We ran r2SCAN+rVV10 on a shorted capacitor of polar (Pca21) Hf0.5Zr0.5O2 (001) between W(110) electrodes (8 cation planes thick, ordered alloy, bcc W strained to fit the film, abrupt single-domain model, polarization counted from cubic fluorite, with W in place of all the outermost cations and 1 O added for each outermost cation at its top interface, polarized toward the top interface) (remark: the same calculation in HSE06 missed its lab check) and found that its Schottky barrier for electrons Φ_Bn (P away from the contact) is 1.57 eV, its electron barrier height for polarization directed toward the interface is 1.41 eV, its depth of the valence-band maximum below the electrode Fermi level (P away from the interface) is 3.04 eV and its hole injection barrier at the electrode to which the polarization points is 3.20 eV.
We ran PBEsol with a finer k-mesh on r2SCAN+rVV10 geometries on a wurtzite-phase AlN(0001) film with top and bottom NbN(110) electrodes shorted together (8 cation planes thick, rock-salt NbN strained to fit the film, abrupt single-domain model) (remark: the same calculation in HSE06 missed its lab check) and found that its Schottky barrier for electrons Φ_Bn (P away from the contact) is 2.51 eV, its electron barrier height for polarization directed toward the interface is 1.86 eV, its depth of the valence-band maximum below the electrode Fermi level (P away from the interface) is 1.69 eV and its hole injection barrier at the electrode to which the polarization points is 2.34 eV.
We ran spin-polarized r2SCAN+rVV10 on geometries relaxed without spin on a P4mm PbTiO₃(001) slab between two RuO₂-terminated SrRuO₃(001) electrodes held at the same potential (21 cation planes thick, ending in PbO, cubic perovskite SrRuO3 strained to fit the film, abrupt single-domain model) (remark: the same calculation in HSE06 missed its lab check; carriers spilled into the film in r2SCAN+rVV10, so barriers and fields reflect a pinned band edge, not the interface) and found that its Schottky barrier for electrons Φ_Bn (P away from the contact) is 1.29 eV, its electron barrier height for polarization directed toward the interface is -0.09 eV, its depth of the valence-band maximum below the electrode Fermi level (P away from the interface) is 0.71 eV and its hole injection barrier at the electrode to which the polarization points is 2.09 eV.
When a monoclinic P21/c Hf₀.₅Zr₀.₅O₂ (001) film sandwiched between short-circuited Ru(0001) electrodes (8 cation planes thick, ordered alloy, clamped to the polar phase's lattice, twofold axis a along the polar phase's long axis, hcp Ru strained to fit the film, abrupt single-domain model) is calculated with HSE06 band edges on the r2SCAN+rVV10 line-up (remark: this method missed its lab check; the electrode is strained by up to 5.9%), the (φ_n,top + φ_n,bottom)/2 is 1.65 eV and the (Φ_p,top + Φ_p,bottom)/2 is 3.80 eV.
We ran PBEsol on r2SCAN+rVV10 geometries on a shorted capacitor of wurtzite Al0.67Sc0.33N (0001) between Al(111) electrodes (8 cation planes thick, ordered alloy with zigzag chains of the rarer cation, fcc Al strained to fit the film, abrupt single-domain model) (remark: the same calculation in HSE06 missed its lab check; an electrode reconstructed) and found that its Schottky barrier for electrons Φ_Bn (P away from the contact) is 0.74 eV, its electron barrier height for polarization directed toward the interface is 0.87 eV, its depth of the valence-band maximum below the electrode Fermi level (P away from the interface) is 2.13 eV and its hole injection barrier at the electrode to which the polarization points is 2.00 eV.
When a shorted capacitor of tetragonal (P4mm) BaTiO3 (001) between RuO2-ended SrRuO3(001) electrodes (17 cation planes thick, ending in BaO, cubic perovskite SrRuO3 strained to fit the film, abrupt single-domain model, with Pb in place of all the outermost cations at its top interface, polarized toward the top interface) is calculated with spin-polarized r2SCAN+rVV10 on geometries relaxed without spin (remark: the same calculation in HSE06 missed its lab check; sensitive to spin), the Schottky barrier for electrons Φ_Bn (P away from the contact) is 0.95 eV, the electron barrier height for polarization directed toward the interface is 0.27 eV, the depth of the valence-band maximum below the electrode Fermi level (P away from the interface) is 1.26 eV and the hole injection barrier at the electrode to which the polarization points is 1.93 eV.
When a short-circuited Pt(111)/wurtzite Al₀.₆₇Sc₀.₃₃N(0001)/Pt(111) capacitor (8 cation planes thick, ordered alloy with zigzag chains of the rarer cation, fcc Pt strained to fit the film, single domain, with 1 N added for each outermost cation at its top interface, polarized toward the top interface) is calculated with TASK on r2SCAN+rVV10 geometries (remark: the same calculation in HSE06 missed its lab check), the Schottky barrier for electrons Φ_Bn (P away from the contact) is 2.24 eV, the electron barrier height for polarization directed toward the interface is 2.20 eV, the depth of the valence-band maximum below the electrode Fermi level (P away from the interface) is 1.64 eV and the hole injection barrier at the electrode to which the polarization points is 1.68 eV.
We ran PBEsol on r2SCAN+rVV10 geometries on a ferroelectric o-phase (Pca21) Hf₀.₅Zr₀.₅O₂ (001) layer between two grounded Mo (110) contacts (8 cation planes thick, ordered alloy, bcc Mo strained to fit the film, abrupt single-domain model, polarization counted from cubic fluorite, with 1/2 H added for each outermost cation at its top interface, polarized toward the top interface) (remark: the same calculation in HSE06 missed its lab check) and found that its Schottky barrier for electrons Φ_Bn (P away from the contact) is 1.45 eV, its electron barrier height for polarization directed toward the interface is 1.56 eV, its depth of the valence-band maximum below the electrode Fermi level (P away from the interface) is 2.59 eV and its hole injection barrier at the electrode to which the polarization points is 2.48 eV.
When a shorted Hf₀.₅Zr₀.₅O₂-based FeCAP (Pca21 phase, (001) orientation) with WSi₂(001) electrodes terminated by silicon (8 cation planes thick, ordered alloy, tetragonal WSi2 strained to fit the film, abrupt single-domain model, polarization counted from cubic fluorite) is calculated with HSE06 band edges on the r2SCAN+rVV10 line-up (remark: this method missed its lab check), the Schottky barrier for electrons Φ_Bn (P away from the contact) is 1.96 eV, the electron barrier height for polarization directed toward the interface is 2.56 eV, the depth of the valence-band maximum below the electrode Fermi level (P away from the interface) is 3.83 eV and the hole injection barrier at the electrode to which the polarization points is 3.23 eV.
We ran RPBE on r2SCAN+rVV10 geometries on a shorted capacitor of monoclinic (P21/c) HfO2 (001) between Ti-ended TiN(111) electrodes (8 cation planes thick, clamped to the polar phase's lattice, twofold axis a along the polar phase's long axis, rock-salt TiN strained to fit the film, abrupt single-domain model) (remark: the same calculation in HSE06 missed its lab check) and found that its (φ_n,top + φ_n,bottom)/2 is 0.51 eV and its (Φ_p,top + Φ_p,bottom)/2 is 3.67 eV.
We ran HSE06 band edges on the r2SCAN+rVV10 line-up on a ferroelectric o-phase (Pca21) Hf₀.₅Zr₀.₅O₂ (001) layer between two grounded B-terminated ZrB₂ (0001) contacts (8 cation planes thick, ordered alloy, AlB2-type ZrB2 strained to fit the film, abrupt single-domain model, polarization counted from cubic fluorite) (remark: this method missed its lab check) and found that its Schottky barrier for electrons Φ_Bn (P away from the contact) is 2.39 eV, its electron barrier height for polarization directed toward the interface is 2.78 eV, its depth of the valence-band maximum below the electrode Fermi level (P away from the interface) is 3.42 eV and its hole injection barrier at the electrode to which the polarization points is 3.03 eV.
We ran HSE06 band edges on the r2SCAN+rVV10 line-up on a (001)-oriented ferroelectric KNbO₃ film (P4mm) sandwiched between short-circuited TiC(001) electrodes (17 cation planes thick, ending in NbO2, rock-salt TiC strained to fit the film, abrupt single-domain model) (remark: this method missed its lab check; the electrode is strained by up to 8.1%; sensitive to the k-mesh; carriers spilled into the film in r2SCAN+rVV10, so barriers and fields reflect a pinned band edge, not the interface) and found that its Schottky barrier for electrons Φ_Bn (P away from the contact) is 0.11 eV, its electron barrier height for polarization directed toward the interface is -0.21 eV, its depth of the valence-band maximum below the electrode Fermi level (P away from the interface) is 2.80 eV and its hole injection barrier at the electrode to which the polarization points is 3.12 eV.
When a short-circuited Ir(111)/wurtzite Zn₀.₆₇Mg₀.₃₃O(0001)/Ir(111) capacitor (8 cation planes thick, ordered alloy with zigzag chains of the rarer cation, fcc Ir strained to fit the film, abrupt single-domain model) is calculated with PBEsol with a finer k-mesh on r2SCAN+rVV10 geometries (remark: the same calculation in HSE06 missed its lab check; a band edge is near the Fermi level in r2SCAN+rVV10, so carriers may spill into the film), the Schottky barrier for electrons Φ_Bn (P away from the contact) is -0.24 eV, the electron barrier height for polarization directed toward the interface is 0.63 eV, the depth of the valence-band maximum below the electrode Fermi level (P away from the interface) is 1.85 eV and the hole injection barrier at the electrode to which the polarization points is 0.98 eV.
We ran LDA on r2SCAN+rVV10 geometries on a P4mm PbZr₀.₅Ti₀.₅O₃(001) slab between two MoO₂-terminated SrMoO₃(001) electrodes held at the same potential (17 cation planes thick, ending in PbO, ordered alloy, cubic perovskite SrMoO3 strained to fit the film, abrupt single-domain model) (remark: the same calculation in HSE06 missed its lab check; sensitive to spin; carriers spilled into the film in r2SCAN+rVV10, so barriers and fields reflect a pinned band edge, not the interface) and found that its Schottky barrier for electrons Φ_Bn (P away from the contact) is 0.58 eV, its electron barrier height for polarization directed toward the interface is -0.38 eV, its depth of the valence-band maximum below the electrode Fermi level (P away from the interface) is 1.77 eV and its hole injection barrier at the electrode to which the polarization points is 2.74 eV.
We ran r2SCAN+rVV10 on a shorted capacitor of monoclinic (P21/c) HfO2 (001) between Si-ended CoSi2(001) electrodes (8 cation planes thick, clamped to the polar phase's lattice, twofold axis a along the polar phase's long axis, fluorite-type CoSi2 strained to fit the film, abrupt single-domain model) (remark: the same calculation in HSE06 missed its lab check; the electrode is strained by up to 5.6%) and found that its (φ_n,top + φ_n,bottom)/2 is 0.85 eV and its (Φ_p,top + Φ_p,bottom)/2 is 3.75 eV.
We ran LDA on r2SCAN+rVV10 geometries on a short-circuited Cu(111)/wurtzite Al₀.₇₅Y₀.₂₅N(0001)/Cu(111) capacitor (8 cation planes thick, ordered alloy with zigzag chains of the rarer cation, fcc Cu strained to fit the film, abrupt single-domain model) (remark: the same calculation in HSE06 missed its lab check) and found that its Schottky barrier for electrons Φ_Bn (P away from the contact) is 1.27 eV, its electron barrier height for polarization directed toward the interface is 1.32 eV, its depth of the valence-band maximum below the electrode Fermi level (P away from the interface) is 1.52 eV and its hole injection barrier at the electrode to which the polarization points is 1.47 eV.
When a shorted capacitor of tetragonal (P4mm) BaTiO3 (001) between TiC(001) electrodes (17 cation planes thick, ending in TiO2, rock-salt TiC strained to fit the film, abrupt single-domain model) is calculated with PBEsol with a finer k-mesh on r2SCAN+rVV10 geometries (remark: the same calculation in HSE06 missed its lab check; the electrode is strained by up to 8.2%; carriers spilled into the film in r2SCAN+rVV10, so barriers and fields reflect a pinned band edge, not the interface), the Schottky barrier for electrons Φ_Bn (P away from the contact) is 0.60 eV, the electron barrier height for polarization directed toward the interface is -0.20 eV, the depth of the valence-band maximum below the electrode Fermi level (P away from the interface) is 1.20 eV and the hole injection barrier at the electrode to which the polarization points is 2.01 eV.
When a P4mm KNbO₃(001) slab between two IrO₂-terminated SrIrO₃(001) electrodes held at the same potential (17 cation planes thick, ending in KO, cubic perovskite SrIrO3 strained to fit the film, abrupt single-domain model) is calculated with spin-polarized r2SCAN+rVV10 on geometries relaxed without spin (remark: the same calculation in HSE06 missed its lab check; sensitive to spin), the Schottky barrier for electrons Φ_Bn (P away from the contact) is 1.25 eV, the electron barrier height for polarization directed toward the interface is 0.31 eV, the depth of the valence-band maximum below the electrode Fermi level (P away from the interface) is 0.73 eV and the hole injection barrier at the electrode to which the polarization points is 1.66 eV.
When a RhAl(001)/KNbO₃(001)/RhAl(001) capacitor (P4mm film, Rh-terminated electrodes) under short-circuit boundary conditions (17 cation planes thick, ending in KO, CsCl-type RhAl strained to fit the film, abrupt single-domain model) is calculated with PBEsol with a finer k-mesh on r2SCAN+rVV10 geometries (remark: the same calculation in HSE06 missed its lab check; the electrode is strained by up to 5.6%; carriers spilled into the film in r2SCAN+rVV10, so barriers and fields reflect a pinned band edge, not the interface), the Schottky barrier for electrons Φ_Bn (P away from the contact) is 0.66 eV, the electron barrier height for polarization directed toward the interface is -0.02 eV, the depth of the valence-band maximum below the electrode Fermi level (P away from the interface) is 0.88 eV and the hole injection barrier at the electrode to which the polarization points is 1.56 eV.
We ran LDA on r2SCAN+rVV10 geometries on a shorted capacitor of wurtzite Ga0.67Sc0.33N (0001) between N-ended NbN(111) electrodes (8 cation planes thick, ordered alloy with zigzag chains of the rarer cation, rock-salt NbN strained to fit the film, abrupt single-domain model) (remark: the same calculation in HSE06 missed its lab check; the electrode is strained by up to 6.2%; an electrode reconstructed) and found that its Schottky barrier for electrons Φ_Bn (P away from the contact) is 1.79 eV, its electron barrier height for polarization directed toward the interface is 1.28 eV, its depth of the valence-band maximum below the electrode Fermi level (P away from the interface) is 1.28 eV and its hole injection barrier at the electrode to which the polarization points is 1.79 eV.
When a shorted capacitor of polar (Pca21) Hf0.5Zr0.5O2 (001) between Ti-ended TiN(111) electrodes (8 cation planes thick, ordered alloy, rock-salt TiN strained to fit the film, abrupt single-domain model, polarization counted from cubic fluorite, with 1/6 O added for each outermost cation at its top interface, polarized away from the top interface) is calculated with RPBE on r2SCAN+rVV10 geometries (remark: the same calculation in HSE06 missed its lab check; the film became distorted at an interface), the Schottky barrier for electrons Φ_Bn (P away from the contact) is 0.69 eV, the electron barrier height for polarization directed toward the interface is 0.47 eV, the depth of the valence-band maximum below the electrode Fermi level (P away from the interface) is 3.44 eV and the hole injection barrier at the electrode to which the polarization points is 3.66 eV.
When wurtzite AlN(0001) sandwiched between short-circuited Ti-terminated TiB₂(0001) electrodes (8 cation planes thick, AlB2-type TiB2 strained to fit the film, abrupt single-domain model) is calculated with TASK on r2SCAN+rVV10 geometries (remark: the same calculation in HSE06 missed its lab check), the Schottky barrier for electrons Φ_Bn (P away from the contact) is 1.36 eV, the electron barrier height for polarization directed toward the interface is 3.42 eV, the depth of the valence-band maximum below the electrode Fermi level (P away from the interface) is 4.70 eV and the hole injection barrier at the electrode to which the polarization points is 2.64 eV.
We ran LDA on r2SCAN+rVV10 geometries on the short-circuited V/BaTiO₃/V heterostructure (tetragonal P4mm film, all layers (001)-oriented) (16 cation planes thick, ending in TiO2 below and BaO above, bcc V strained to fit the film, abrupt single-domain model, polarized away from the top interface) (remark: the same calculation in HSE06 missed its lab check; the electrode is strained by up to 5.9%; carriers spilled into the film in r2SCAN+rVV10, so barriers and fields reflect a pinned band edge, not the interface) and found that its Schottky barrier for electrons Φ_Bn (P away from the contact) is -0.42 eV, its electron barrier height for polarization directed toward the interface is -0.06 eV, its depth of the valence-band maximum below the electrode Fermi level (P away from the interface) is 2.20 eV and its hole injection barrier at the electrode to which the polarization points is 1.84 eV.
We ran RPBE on r2SCAN+rVV10 geometries on a short-circuited Ti(0001)/wurtzite GaN(0001)/Ti(0001) capacitor (8 cation planes thick, hcp Ti strained to fit the film, single domain) (remark: the same calculation in HSE06 missed its lab check; an electrode reconstructed; an interface reacted; carriers spilled into the film in r2SCAN+rVV10, so barriers and fields reflect a pinned band edge, not the interface; in GaN, electron barriers came out too high and hole barriers too low) and found that its Schottky barrier for electrons Φ_Bn (P away from the contact) is -0.14 eV, its electron barrier height for polarization directed toward the interface is 1.06 eV, its depth of the valence-band maximum below the electrode Fermi level (P away from the interface) is 2.12 eV and its hole injection barrier at the electrode to which the polarization points is 0.93 eV.